OH-terminated amorphous HfO₂ (6.7 OH nm⁻²), reaction O-H* + InCp → O-In* + CpH (InCp = (cyclopentadienyl)indium) at a full inhibitor layer of (dimethylamino)trimethylsilane (bound by SiMe3(NMe2) + H* → SiC3H9* + C2H7N; 2.5 per nm²), less one molecule per cell,, 1.19 nm² surface unit cell, gas-phase pressure of 10 Pa by transition-state theory on optB88-vdW//r2SCAN+rVV10 (remark: not checked against measurements; one patch of a glass that a learned potential made; with estimated vibrations) => log10 of the site-normalised net rate (s⁻¹) at 150 °C, parallel reactions not considered 2.6, log10 of the site-normalised net rate (s⁻¹) at 250 °C, parallel reactions not considered 2.2, log10 of the site-normalised net rate (s⁻¹) at 350 °C, parallel reactions not considered 2.0
clean TiN(100) surface, tricarbonyl(trimethylenemethane)ruthenium adsorbed on a full inhibitor layer of butanoic acid (bound by nPrCOOH → C4H7O2* + ½ H2; 5.6 per nm²), supercell area of 1.78 nm² by r2SCAN+rVV10 (remark: not checked against measurements; its electronic state is in doubt) => energy change on adsorption of the intact molecule (negative if bound) -0.47 eV
pristine Si–Co–Si trilayer-terminated CoSi₂(111), reaction aniline → C6H6N* + H* (by C-H scission), supercell area of 1.10 nm² by optB88-vdW//r2SCAN+rVV10 (remark: r2SCAN+rVV10 missed its lab check on barriers) => activation energy Ea referenced to the adsorbed state 1.06 eV, apparent activation energy relative to the separated reactants -0.01 eV
pristine W(110), MoO2Cl2 adsorbed on a full inhibitor layer of butanethiol (bound by BuSH → C4H9S* + ½ H2; 6.1 per nm²), 1.48 nm² surface unit cell, gas-phase pressure of 10 Pa by transition-state theory on r2SCAN+rVV10 (remark: not checked against measurements; it binds more strongly between the inhibitors; rates may be too high at low temperature; the adsorbed precursor is ionized, so this holds only at about one per cell; with estimated vibrations) => base-10 logarithm of the equilibrium fractional coverage of the intact adsorbate at 400 °C, without reactions -7.8